First-principles data

## Na2WO4 in Fd-3m
HSE06 with spin-orbit coupling results
excess of the least direct gap over the band gap with spin-orbit coupling in HSE06: 0.00 eV